With HSE06, we obtain for SnReTeS2Se (space group Cm) (+1.5% biaxial strain in the (010) plane) a density of states within about 0.4 eV of the Fermi level of 0.274 states/eV per atom.